Relaxed structures from a DFT study of Ar on Ta's site at the 1/2⟨111⟩ 71° mixed dislocation in Ta (Im-3m)

They can include metastable forms and reference structures, such as a clean host or a free molecule. Learned potentials proposed many of the starting structures, and made any amorphous part.

The defect in the dipole's cell (ArTa413), relaxed in PBEsol with the first 216 atoms held:
414
Lattice="30.8487 0 -0.4737 1.2608 27.9065 0.4453 0 0 8.5265" pbc="T T T"
Ta 18.21 3.347 -0.18
Ta 22.396 5.496 -0.124
Ta 30.56 5.538 -0.113
Ta 26.447 7.771 -0.126
Ta 18.468 7.927 -0.065
Ta 14.782 10.532 0.032
Ta 18.66 12.712 -0.027
Ta 14.874 15.332 0.028
Ta 7.152 10.682 0.148
Ta 10.999 13.112 0.087
Ta 7.092 15.407 0.147
Ta 3.541 8.005 0.234
Ta 10.897 8.396 0.165
Ta 4.018 3.467 0.433
Ta 8.194 5.916 0.442
Ta 8.321 1.388 0.553
Ta 16.731 1.161 0.71
Ta 12.544 3.618 0.685
Ta 20.988 3.244 0.791
Ta 25.112 5.465 0.83
Ta 16.938 5.655 0.817
Ta 29.119 7.811 0.797
Ta 29.246 3.231 0.864
Ta 21.11 7.844 0.857
Ta 17.312 10.373 0.935
Ta 13.34 8.198 1.018
Ta 13.573 13.009 0.996
Ta 13.613 17.757 0.997
Ta 9.647 20.142 1.04
Ta 13.698 22.417 1.038
Ta 9.606 24.735 1.019
Ta 6.077 8.172 1.098
Ta 9.707 10.812 1.052
Ta 5.829 12.969 1.112
Ta 9.69 15.467 1.05
Ta 13.751 26.983 1.077
Ta 2.459 5.63 1.303
Ta 2.677 1.157 1.415
Ta 6.875 3.611 1.431
Ta 11.108 1.388 1.567
Ta 15.388 3.482 1.689
Ta 11.217 5.923 1.664
Ta 27.831 5.48 1.782
Ta 19.676 5.563 1.765
Ta 23.771 7.785 1.788
Ta 19.88 10.25 1.843
Ta 15.867 8.04 1.885
Ta 8.526 8.387 1.937
Ta 16.119 12.861 1.906
Ta 16.213 17.662 1.913
Ta 8.203 26.988 1.936
Ta 12.26 10.707 1.957
Ta 8.401 13.1 2.016
Ta 12.291 15.434 1.957
Ta 8.356 17.796 2.011
Ta 12.322 20.127 1.968
Ta 8.263 22.433 1.974
Ta 12.353 24.729 1.994
Ta 4.626 10.489 2.079
Ta 16.543 26.885 2.065
Ta 0.925 7.888 2.187
Ta 1.184 3.33 2.306
Ta 5.258 5.752 2.266
Ta 5.515 1.293 2.397
Ta 9.711 3.66 2.478
Ta 13.907 1.295 2.568
Ta 18.21 3.347 2.662
Ta 22.396 5.496 2.718
Ta 30.56 5.538 2.73
Ta 14.147 5.773 2.69
Ta 26.447 7.771 2.716
Ta 18.468 7.927 2.778
Ta 18.66 12.712 2.816
Ta 14.782 10.532 2.874
Ta 10.998 13.112 2.929
Ta 14.874 15.332 2.871
Ta 10.988 17.809 2.925
Ta 14.983 20.069 2.899
Ta 10.982 22.448 2.926
Ta 10.978 27.022 2.926
Ta 10.897 8.396 3.007
Ta 7.152 10.682 2.99
Ta 7.092 15.407 2.989
Ta 15.106 24.668 2.965
Ta 3.541 8.005 3.076
Ta 4.018 3.467 3.275
Ta 8.194 5.916 3.284
Ta 8.321 1.388 3.396
Ta 12.544 3.618 3.527
Ta 16.731 1.161 3.552
Ta 20.988 3.244 3.633
Ta 29.119 7.81 3.639
Ta 29.246 3.231 3.706
Ta 25.112 5.465 3.672
Ta 16.938 5.655 3.659
Ta 21.11 7.844 3.699
Ta 17.312 10.373 3.777
Ta 13.573 13.009 3.838
Ta 13.613 17.757 3.839
Ta 6.078 8.172 3.94
Ta 13.341 8.199 3.86
Ta 9.707 10.812 3.894
Ta 9.69 15.466 3.893
Ta 9.647 20.142 3.882
Ta 13.698 22.417 3.88
Ta 9.606 24.735 3.861
Ta 13.751 26.983 3.919
Ta 5.829 12.969 3.954
Ta 2.459 5.63 4.145
Ta 2.677 1.157 4.257
Ta 6.875 3.611 4.273
Ta 11.108 1.388 4.409
Ta 15.388 3.482 4.531
Ta 11.216 5.923 4.506
Ta 27.831 5.48 4.624
Ta 19.676 5.563 4.607
Ta 23.771 7.785 4.63
Ta 15.867 8.04 4.727
Ta 19.88 10.25 4.685
Ta 16.119 12.861 4.748
Ta 8.527 8.387 4.779
Ta 12.26 10.707 4.799
Ta 12.291 15.434 4.799
Ta 16.213 17.662 4.755
Ta 12.322 20.127 4.81
Ta 8.263 22.433 4.816
Ta 12.353 24.729 4.836
Ta 8.203 26.988 4.778
Ta 4.626 10.489 4.921
Ta 8.401 13.1 4.858
Ta 8.356 17.796 4.853
Ta 16.543 26.885 4.907
Ta 0.925 7.888 5.029
Ta 1.184 3.33 5.148
Ta 5.258 5.752 5.108
Ta 5.515 1.293 5.239
Ta 9.711 3.66 5.32
Ta 13.907 1.295 5.41
Ta 18.21 3.347 5.504
Ta 14.147 5.773 5.532
Ta 22.396 5.496 5.561
Ta 30.56 5.538 5.572
Ta 26.447 7.771 5.558
Ta 18.468 7.927 5.62
Ta 14.782 10.532 5.716
Ta 18.66 12.712 5.658
Ta 14.874 15.332 5.713
Ta 14.984 20.069 5.741
Ta 10.897 8.396 5.849
Ta 7.152 10.682 5.833
Ta 10.999 13.113 5.771
Ta 7.092 15.407 5.831
Ta 10.988 17.809 5.767
Ta 10.982 22.448 5.768
Ta 15.106 24.668 5.807
Ta 10.978 27.022 5.768
Ta 3.541 8.005 5.918
Ta 4.018 3.467 6.117
Ta 8.194 5.916 6.127
Ta 8.321 1.388 6.238
Ta 16.731 1.161 6.394
Ta 12.544 3.618 6.369
Ta 20.988 3.244 6.476
Ta 29.246 3.231 6.548
Ta 25.112 5.465 6.514
Ta 16.938 5.655 6.501
Ta 21.11 7.843 6.541
Ta 29.119 7.811 6.482
Ta 17.312 10.373 6.619
Ta 13.341 8.198 6.702
Ta 9.707 10.812 6.736
Ta 13.573 13.009 6.68
Ta 9.69 15.467 6.735
Ta 13.613 17.757 6.681
Ta 9.647 20.142 6.724
Ta 13.698 22.417 6.722
Ta 9.606 24.735 6.703
Ta 6.077 8.172 6.782
Ta 5.829 12.969 6.796
Ta 13.751 26.983 6.761
Ta 2.459 5.63 6.987
Ta 2.677 1.157 7.099
Ta 6.875 3.611 7.115
Ta 11.108 1.388 7.251
Ta 11.217 5.923 7.347
Ta 15.388 3.482 7.373
Ta 19.676 5.563 7.45
Ta 27.831 5.48 7.467
Ta 23.771 7.785 7.473
Ta 19.88 10.25 7.527
Ta 15.867 8.04 7.57
Ta 8.527 8.387 7.621
Ta 12.26 10.707 7.641
Ta 16.119 12.861 7.591
Ta 12.291 15.434 7.642
Ta 16.213 17.662 7.598
Ta 8.203 26.988 7.62
Ta 8.401 13.1 7.7
Ta 8.356 17.796 7.695
Ta 12.322 20.127 7.653
Ta 8.263 22.433 7.659
Ta 12.353 24.729 7.678
Ta 16.543 26.885 7.75
Ta 4.626 10.49 7.763
Ta 0.925 7.888 7.871
Ta 1.184 3.33 7.99
Ta 5.258 5.752 7.95
Ta 5.515 1.293 8.081
Ta 9.712 3.66 8.162
Ta 13.907 1.295 8.252
Ta 14.147 5.772 8.374
Ta 10.988 17.809 8.61
Ta 14.983 20.069 8.584
Ta 10.982 22.448 8.611
Ta 15.106 24.668 8.65
Ta 10.978 27.022 8.611
Ta 22.343 0.925 -0.161
Ta 30.353 10.196 -0.194
Ta 26.486 3.179 -0.104
Ta 22.478 10.153 -0.082
Ta 26.404 12.438 -0.137
Ta 22.521 14.905 -0.08
Ta 30.693 1.022 -0.038
Ta 19.144 22.258 0.108
Ta 3.279 12.804 0.204
Ta 23.534 24.295 0.249
Ta 19.359 26.752 0.207
Ta 27.771 26.53 0.368
Ta 28.078 22.13 0.59
Ta 25.114 0.889 0.832
Ta 25.102 10.101 0.832
Ta 29.004 12.504 0.765
Ta 25.095 14.789 0.825
Ta 28.939 17.199 0.794
Ta 25.111 19.46 0.807
Ta 21.218 12.58 0.887
Ta 17.432 15.198 0.943
Ta 21.309 17.376 0.891
Ta 17.624 19.982 0.985
Ta 5.537 22.368 1.021
Ta 1.25 24.456 0.952
Ta 5.408 26.894 0.952
Ta 5.734 17.719 1.098
Ta 1.674 19.9 1.112
Ta 21.926 22.133 1.078
Ta 17.877 24.566 1.097
Ta 2.087 10.32 1.182
Ta 1.956 15.118 1.17
Ta 22.186 26.617 1.195
Ta 26.405 24.25 1.299
Ta 30.592 26.634 1.365
Ta 30.886 22.159 1.484
Ta 31.458 17.435 1.647
Ta 19.552 1.026 1.694
Ta 27.737 10.114 1.743
Ta 27.682 14.801 1.734
Ta 27.892 0.93 1.823
Ta 23.739 3.182 1.764
Ta 23.801 12.48 1.801
Ta 23.836 17.196 1.806
Ta 19.976 15.051 1.853
Ta 27.518 19.514 1.861
Ta 20.223 19.866 1.892
Ta 4.068 24.584 1.92
Ta 4.304 20.021 2.028
Ta 16.417 22.348 1.995
Ta 0.731 12.635 2.145
Ta 4.513 15.28 2.075
Ta 24.904 21.98 2.102
Ta 20.701 24.427 2.076
Ta 24.989 26.515 2.199
Ta 29.256 24.324 2.329
Ta 30.354 10.193 2.649
Ta 30.265 14.942 2.639
Ta 29.982 19.744 2.589
Ta 22.344 0.925 2.681
Ta 26.487 3.178 2.738
Ta 26.402 12.436 2.704
Ta 26.397 17.097 2.696
Ta 30.693 1.024 2.806
Ta 22.479 10.156 2.759
Ta 22.519 14.906 2.764
Ta 18.779 17.539 2.828
Ta 22.758 19.714 2.756
Ta 2.582 26.765 2.817
Ta 2.794 22.281 2.912
Ta 19.152 22.253 2.945
Ta 6.849 24.682 2.89
Ta 3.282 12.802 3.046
Ta 3.151 17.593 3.031
Ta 6.971 20.099 2.952
Ta 19.365 26.748 3.05
Ta 23.563 24.277 3.087
Ta 27.77 26.529 3.213
Ta 27.961 21.99 3.341
Ta 29.003 12.501 3.608
Ta 28.935 17.235 3.613
Ta 25.213 19.507 3.635
Ta 25.113 0.887 3.675
Ta 25.104 10.099 3.674
Ta 21.216 12.58 3.731
Ta 25.096 14.791 3.669
Ta 21.311 17.376 3.733
Ta 17.433 15.199 3.784
Ta 17.631 19.984 3.827
Ta 1.257 24.459 3.795
Ta 5.409 26.896 3.794
Ta 5.74 17.718 3.941
Ta 21.946 22.14 3.919
Ta 5.539 22.372 3.863
Ta 17.881 24.565 3.938
Ta 2.087 10.32 4.025
Ta 1.962 15.118 4.011
Ta 1.691 19.906 3.958
Ta 22.198 26.606 4.036
Ta 26.403 24.234 4.141
Ta 30.582 26.62 4.207
Ta 30.87 22.178 4.322
Ta 19.553 1.026 4.535
Ta 31.46 17.417 4.497
Ta 23.739 3.181 4.605
Ta 27.738 10.116 4.587
Ta 23.798 12.475 4.641
Ta 27.703 14.798 4.577
Ta 27.889 0.924 4.666
Ta 19.976 15.051 4.698
Ta 23.829 17.22 4.651
Ta 27.587 19.478 4.704
Ta 20.249 19.871 4.737
Ta 16.417 22.348 4.835
Ta 4.071 24.585 4.765
Ta 4.512 15.28 4.919
Ta 4.314 20.022 4.868
Ta 20.702 24.432 4.919
Ta 0.729 12.644 4.986
Ta 24.896 21.972 4.976
Ta 24.99 26.519 5.038
Ta 29.242 24.308 5.161
Ta 30.048 19.76 5.426
Ta 22.344 0.927 5.525
Ta 30.355 10.195 5.491
Ta 26.401 12.439 5.546
Ta 30.256 14.956 5.485
Ta 26.363 17.05 5.522
Ta 30.694 1.022 5.646
Ta 26.487 3.178 5.579
Ta 22.48 10.156 5.602
Ta 22.523 14.906 5.605
Ta 22.799 19.718 5.611
Ta 18.787 17.539 5.67
Ta 6.85 24.681 5.733
Ta 2.576 26.757 5.66
Ta 6.969 20.1 5.796
Ta 2.798 22.279 5.757
Ta 19.149 22.252 5.787
Ta 3.28 12.8 5.889
Ta 3.149 17.597 5.873
Ta 23.547 24.29 5.924
Ta 19.36 26.753 5.89
Ta 27.953 22.052 6.093
Ta 27.765 26.524 6.057
Ta 25.113 0.89 6.518
Ta 25.106 10.101 6.516
Ta 29.002 12.505 6.45
Ta 25.089 14.781 6.523
Ta 28.894 17.284 6.453
Ta 25.293 19.486 6.464
Ta 21.218 12.582 6.571
Ta 17.433 15.198 6.626
Ta 21.323 17.382 6.578
Ta 1.242 24.445 6.643
Ta 5.408 26.894 6.637
Ta 17.619 19.981 6.664
Ta 5.535 22.372 6.705
Ta 5.735 17.717 6.784
Ta 1.697 19.902 6.824
Ta 21.901 22.139 6.752
Ta 17.881 24.567 6.781
Ta 2.087 10.319 6.866
Ta 1.957 15.12 6.854
Ta 22.186 26.617 6.877
Ta 26.377 24.222 6.975
Ta 30.585 26.626 7.05
Ta 30.835 22.13 7.174
Ta 31.43 17.438 7.337
Ta 19.553 1.026 7.377
Ta 23.739 3.183 7.448
Ta 27.737 10.113 7.428
Ta 27.688 14.804 7.422
Ta 27.887 0.926 7.507
Ta 23.798 12.472 7.484
Ta 19.974 15.05 7.538
Ta 23.867 17.209 7.487
Ta 20.211 19.869 7.574
Ta 4.07 24.585 7.606
Ta 4.317 20.022 7.712
Ta 16.414 22.348 7.678
Ta 0.729 12.64 7.829
Ta 4.511 15.281 7.761
Ar 27.407 20.111 7.789
Ta 24.689 22.015 7.782
Ta 20.69 24.437 7.762
Ta 24.991 26.516 7.877
Ta 29.25 24.325 8.003
Ta 30.26 14.945 8.309
Ta 29.932 19.692 8.26
Ta 26.421 17.081 8.381
Ta 22.735 19.704 8.42
Ta 18.781 17.534 8.511
Ta 2.58 26.76 8.5
Ta 6.976 20.099 8.641
Ta 2.793 22.278 8.597
Ta 6.85 24.681 8.576
Ta 3.141 17.598 8.713

The defect in the dipole's cell (ArTa413), relaxed in PBEsol with the first 222 atoms held:
414
Lattice="30.8487 0 -0.4737 1.2608 27.9065 0.4453 0 0 8.5265" pbc="T T T"
Ta 30.353 10.195 -0.191
Ta 30.56 5.538 -0.113
Ta 26.447 7.771 -0.126
Ta 18.468 7.927 -0.065
Ta 22.48 10.155 -0.084
Ta 14.782 10.532 0.032
Ta 18.66 12.712 -0.027
Ta 14.874 15.332 0.028
Ta 7.152 10.682 0.148
Ta 10.999 13.112 0.087
Ta 7.092 15.407 0.147
Ta 3.541 8.005 0.234
Ta 10.897 8.396 0.165
Ta 3.28 12.8 0.208
Ta 4.018 3.467 0.433
Ta 8.194 5.916 0.442
Ta 8.321 1.388 0.553
Ta 12.544 3.618 0.685
Ta 16.938 5.655 0.817
Ta 29.119 7.811 0.797
Ta 25.105 10.104 0.831
Ta 21.11 7.844 0.857
Ta 17.312 10.373 0.935
Ta 13.34 8.198 1.018
Ta 13.573 13.009 0.996
Ta 13.613 17.757 0.997
Ta 9.647 20.142 1.04
Ta 5.534 22.376 1.026
Ta 9.606 24.735 1.019
Ta 5.402 26.893 0.951
Ta 6.077 8.172 1.098
Ta 9.707 10.812 1.052
Ta 5.829 12.969 1.112
Ta 9.69 15.467 1.05
Ta 5.74 17.719 1.105
Ta 13.751 26.983 1.077
Ta 2.086 10.318 1.183
Ta 2.459 5.63 1.303
Ta 2.677 1.157 1.415
Ta 6.875 3.611 1.431
Ta 11.108 1.388 1.567
Ta 15.388 3.482 1.689
Ta 11.217 5.923 1.664
Ta 27.736 10.117 1.745
Ta 27.831 5.48 1.782
Ta 19.676 5.563 1.765
Ta 23.771 7.785 1.788
Ta 19.88 10.25 1.843
Ta 15.867 8.04 1.885
Ta 8.526 8.387 1.937
Ta 16.119 12.861 1.906
Ta 8.203 26.988 1.936
Ta 12.26 10.707 1.957
Ta 8.401 13.1 2.016
Ta 12.291 15.434 1.957
Ta 8.356 17.796 2.011
Ta 12.322 20.127 1.968
Ta 8.263 22.433 1.974
Ta 12.353 24.729 1.994
Ta 4.626 10.489 2.079
Ta 0.728 12.636 2.148
Ta 4.515 15.278 2.082
Ta 0.925 7.888 2.187
Ta 1.184 3.33 2.306
Ta 5.258 5.752 2.266
Ta 5.515 1.293 2.397
Ta 9.711 3.66 2.478
Ta 13.907 1.295 2.568
Ta 30.56 5.538 2.73
Ta 14.147 5.773 2.69
Ta 26.447 7.771 2.716
Ta 30.353 10.195 2.651
Ta 18.468 7.927 2.778
Ta 22.48 10.155 2.758
Ta 18.66 12.712 2.816
Ta 14.782 10.532 2.874
Ta 10.998 13.112 2.929
Ta 14.874 15.332 2.871
Ta 10.988 17.809 2.925
Ta 10.982 22.448 2.926
Ta 6.848 24.683 2.892
Ta 10.978 27.022 2.926
Ta 10.897 8.396 3.007
Ta 7.152 10.682 2.99
Ta 7.092 15.407 2.989
Ta 6.974 20.103 2.959
Ta 3.541 8.005 3.076
Ta 3.28 12.8 3.051
Ta 4.018 3.467 3.275
Ta 8.194 5.916 3.284
Ta 8.321 1.388 3.396
Ta 12.544 3.618 3.527
Ta 29.119 7.81 3.639
Ta 16.938 5.655 3.659
Ta 21.11 7.844 3.699
Ta 25.105 10.104 3.673
Ta 17.312 10.373 3.777
Ta 13.573 13.009 3.838
Ta 13.613 17.757 3.839
Ta 5.402 26.893 3.793
Ta 6.078 8.172 3.94
Ta 13.341 8.199 3.86
Ta 9.707 10.812 3.894
Ta 9.69 15.466 3.893
Ta 5.74 17.719 3.947
Ta 9.647 20.142 3.882
Ta 5.534 22.376 3.869
Ta 9.606 24.735 3.861
Ta 13.751 26.983 3.919
Ta 2.086 10.318 4.026
Ta 5.829 12.969 3.954
Ta 2.459 5.63 4.145
Ta 2.677 1.157 4.257
Ta 6.875 3.611 4.273
Ta 11.108 1.388 4.409
Ta 15.388 3.482 4.531
Ta 11.216 5.923 4.506
Ta 27.831 5.48 4.624
Ta 19.676 5.563 4.607
Ta 23.771 7.785 4.63
Ta 27.736 10.117 4.587
Ta 15.867 8.04 4.727
Ta 19.88 10.25 4.685
Ta 16.119 12.861 4.748
Ta 8.527 8.387 4.779
Ta 12.26 10.707 4.799
Ta 12.291 15.434 4.799
Ta 12.322 20.127 4.81
Ta 8.263 22.433 4.816
Ta 12.353 24.729 4.836
Ta 8.203 26.988 4.778
Ta 4.626 10.489 4.921
Ta 8.401 13.1 4.858
Ta 4.515 15.278 4.924
Ta 8.356 17.796 4.853
Ta 0.925 7.888 5.029
Ta 0.728 12.636 4.99
Ta 1.184 3.33 5.148
Ta 5.258 5.752 5.108
Ta 5.515 1.293 5.239
Ta 9.711 3.66 5.32
Ta 13.907 1.295 5.41
Ta 14.147 5.773 5.532
Ta 30.353 10.195 5.493
Ta 30.56 5.538 5.572
Ta 26.447 7.771 5.558
Ta 18.468 7.927 5.62
Ta 22.48 10.155 5.601
Ta 14.782 10.532 5.716
Ta 18.66 12.712 5.658
Ta 14.874 15.332 5.713
Ta 6.848 24.683 5.734
Ta 10.897 8.396 5.849
Ta 7.152 10.682 5.833
Ta 10.999 13.113 5.771
Ta 7.092 15.407 5.831
Ta 10.988 17.809 5.767
Ta 6.974 20.103 5.801
Ta 10.982 22.448 5.768
Ta 10.978 27.022 5.768
Ta 3.541 8.005 5.918
Ta 3.28 12.8 5.893
Ta 4.018 3.467 6.117
Ta 8.194 5.916 6.127
Ta 8.321 1.388 6.238
Ta 12.544 3.618 6.369
Ta 16.938 5.655 6.501
Ta 21.11 7.843 6.541
Ta 29.119 7.811 6.482
Ta 25.105 10.104 6.515
Ta 17.312 10.373 6.619
Ta 5.402 26.893 6.635
Ta 13.341 8.198 6.702
Ta 9.707 10.812 6.736
Ta 13.573 13.009 6.68
Ta 9.69 15.467 6.735
Ta 13.613 17.757 6.681
Ta 9.647 20.142 6.724
Ta 5.534 22.376 6.711
Ta 9.606 24.735 6.703
Ta 6.077 8.172 6.782
Ta 5.829 12.969 6.796
Ta 5.74 17.719 6.789
Ta 13.751 26.983 6.761
Ta 2.086 10.318 6.868
Ta 2.459 5.63 6.987
Ta 2.677 1.157 7.099
Ta 6.875 3.611 7.115
Ta 11.108 1.388 7.251
Ta 11.217 5.923 7.347
Ta 15.388 3.482 7.373
Ta 19.676 5.563 7.45
Ta 27.736 10.117 7.43
Ta 27.831 5.48 7.467
Ta 23.771 7.785 7.473
Ta 19.88 10.25 7.527
Ta 15.867 8.04 7.57
Ta 8.527 8.387 7.621
Ta 12.26 10.707 7.641
Ta 16.119 12.861 7.591
Ta 12.291 15.434 7.642
Ta 8.203 26.988 7.62
Ta 8.401 13.1 7.7
Ta 8.356 17.796 7.695
Ta 12.322 20.127 7.653
Ta 8.263 22.433 7.659
Ta 12.353 24.729 7.678
Ta 4.626 10.49 7.763
Ta 0.728 12.636 7.832
Ta 4.515 15.278 7.767
Ta 0.925 7.888 7.871
Ta 1.184 3.33 7.99
Ta 5.258 5.752 7.95
Ta 5.515 1.293 8.081
Ta 9.712 3.66 8.162
Ta 13.907 1.295 8.252
Ta 14.147 5.772 8.374
Ta 10.988 17.809 8.61
Ta 6.974 20.103 8.643
Ta 10.982 22.448 8.611
Ta 6.848 24.683 8.577
Ta 10.978 27.022 8.611
Ta 22.353 0.917 -0.163
Ta 18.212 3.345 -0.179
Ta 30.257 14.949 -0.199
Ta 26.482 3.178 -0.099
Ta 22.395 5.494 -0.122
Ta 26.405 12.45 -0.138
Ta 22.517 14.888 -0.088
Ta 30.696 1.031 -0.032
Ta 19.117 22.251 0.09
Ta 19.365 26.746 0.203
Ta 23.51 24.298 0.268
Ta 27.787 26.534 0.371
Ta 28.179 22.021 0.543
Ta 16.733 1.162 0.711
Ta 25.114 0.886 0.842
Ta 20.989 3.239 0.792
Ta 25.11 5.463 0.834
Ta 29.001 12.511 0.768
Ta 25.097 14.8 0.826
Ta 28.928 17.249 0.766
Ta 25.111 19.477 0.79
Ta 29.241 3.231 0.868
Ta 21.219 12.572 0.886
Ta 17.426 15.192 0.941
Ta 21.283 17.348 0.883
Ta 17.596 19.982 0.975
Ta 13.692 22.419 1.036
Ta 1.274 24.471 0.962
Ta 1.708 19.899 1.137
Ta 21.855 22.098 1.09
Ta 17.872 24.569 1.093
Ta 1.958 15.114 1.177
Ta 22.187 26.613 1.199
Ta 26.488 24.29 1.377
Ta 30.603 26.641 1.372
Ta 30.921 22.164 1.511
Ta 19.561 1.02 1.694
Ta 27.689 14.826 1.742
Ta 31.451 17.428 1.67
Ta 27.891 0.932 1.832
Ta 23.738 3.178 1.768
Ta 23.805 12.475 1.796
Ta 19.969 15.039 1.848
Ta 23.82 17.189 1.788
Ta 27.5 19.578 1.8
Ta 16.202 17.658 1.913
Ta 20.183 19.845 1.871
Ta 4.077 24.589 1.93
Ta 4.322 20.017 2.038
Ta 16.404 22.354 1.99
Ta 20.699 24.431 2.065
Ta 16.542 26.888 2.065
Ta 24.988 26.52 2.206
Ta 25.084 22.001 2.264
Ta 29.291 24.324 2.354
Ta 30.254 14.953 2.642
Ta 29.986 19.753 2.626
Ta 22.351 0.919 2.684
Ta 26.485 3.183 2.744
Ta 18.212 3.345 2.662
Ta 22.395 5.494 2.72
Ta 26.405 12.451 2.705
Ta 26.378 17.124 2.704
Ta 22.731 19.719 2.693
Ta 30.696 1.032 2.81
Ta 22.522 14.889 2.754
Ta 18.765 17.526 2.82
Ta 2.581 26.767 2.823
Ta 14.973 20.07 2.897
Ta 2.81 22.28 2.929
Ta 19.132 22.253 2.935
Ta 3.151 17.591 3.04
Ta 15.101 24.673 2.964
Ta 19.363 26.747 3.045
Ta 23.557 24.265 3.06
Ta 27.787 26.532 3.226
Ta 28.015 22.026 3.345
Ta 16.732 1.163 3.552
Ta 20.988 3.243 3.635
Ta 29.001 12.512 3.61
Ta 28.923 17.253 3.61
Ta 25.147 19.494 3.632
Ta 25.11 0.884 3.685
Ta 29.243 3.233 3.711
Ta 25.11 5.465 3.676
Ta 21.22 12.572 3.728
Ta 25.1 14.803 3.668
Ta 21.295 17.358 3.716
Ta 17.427 15.192 3.783
Ta 17.606 19.981 3.815
Ta 1.269 24.461 3.806
Ta 21.909 22.128 3.922
Ta 13.694 22.419 3.879
Ta 17.879 24.568 3.937
Ta 1.957 15.115 4.019
Ta 1.697 19.902 3.977
Ta 22.188 26.608 4.03
Ta 26.402 24.224 4.192
Ta 30.598 26.631 4.214
Ta 30.898 22.165 4.348
Ta 19.555 1.024 4.534
Ta 31.449 17.428 4.508
Ta 23.739 3.179 4.61
Ta 23.806 12.477 4.638
Ta 27.688 14.828 4.584
Ta 23.823 17.181 4.627
Ta 27.885 0.928 4.672
Ta 19.97 15.038 4.689
Ta 27.525 19.572 4.686
Ta 20.187 19.852 4.706
Ta 16.204 17.659 4.755
Ta 16.406 22.354 4.83
Ta 4.078 24.59 4.773
Ta 4.321 20.017 4.879
Ta 24.734 22.005 4.9
Ta 20.681 24.429 4.912
Ta 16.544 26.888 4.907
Ta 24.998 26.518 5.047
Ta 29.276 24.329 5.196
Ta 22.347 0.919 5.527
Ta 18.214 3.344 5.505
Ta 26.406 12.45 5.547
Ta 30.256 14.951 5.485
Ta 26.369 17.13 5.549
Ta 22.697 19.666 5.546
Ta 30.015 19.742 5.468
Ta 26.484 3.179 5.586
Ta 22.395 5.494 5.562
Ta 22.519 14.887 5.596
Ta 30.695 1.031 5.65
Ta 18.761 17.522 5.657
Ta 14.971 20.07 5.739
Ta 2.584 26.767 5.664
Ta 19.119 22.25 5.776
Ta 2.812 22.28 5.768
Ta 15.101 24.671 5.806
Ta 3.153 17.59 5.881
Ta 23.49 24.339 5.877
Ta 19.361 26.754 5.888
Ta 27.793 26.548 6.057
Ta 28.167 22.005 6.182
Ta 16.733 1.162 6.395
Ta 28.927 17.25 6.446
Ta 25.11 0.887 6.532
Ta 20.992 3.238 6.478
Ta 25.11 5.464 6.517
Ta 29.001 12.511 6.453
Ta 25.098 14.798 6.511
Ta 25.119 19.511 6.464
Ta 29.244 3.234 6.551
Ta 21.22 12.571 6.569
Ta 17.425 15.192 6.624
Ta 21.283 17.341 6.566
Ta 1.279 24.465 6.647
Ta 17.593 19.978 6.656
Ta 21.84 22.111 6.735
Ta 13.691 22.419 6.72
Ta 1.714 19.9 6.821
Ta 17.875 24.573 6.78
Ta 1.959 15.114 6.861
Ta 22.185 26.608 6.887
Ta 26.476 24.269 6.981
Ta 30.604 26.636 7.057
Ta 30.929 22.166 7.194
Ta 19.558 1.021 7.374
Ta 27.689 14.828 7.427
Ta 31.455 17.426 7.354
Ta 27.889 0.929 7.52
Ta 23.739 3.178 7.453
Ta 23.805 12.474 7.481
Ta 19.964 15.031 7.53
Ta 23.822 17.183 7.469
Ta 27.55 19.533 7.502
Ta 16.199 17.657 7.597
Ta 20.163 19.848 7.55
Ta 4.078 24.592 7.614
Ta 4.325 20.017 7.721
Ta 16.401 22.355 7.675
Ta 16.541 26.89 7.75
Ar 25.032 22.193 7.837
Ta 20.697 24.417 7.76
Ta 24.994 26.467 7.889
Ta 29.285 24.323 8.027
Ta 30.014 19.751 8.313
Ta 26.37 17.126 8.389
Ta 22.643 19.624 8.382
Ta 18.756 17.522 8.501
Ta 2.586 26.77 8.506
Ta 14.971 20.07 8.582
Ta 2.818 22.283 8.61
Ta 15.1 24.673 8.648
Ta 3.154 17.589 8.724
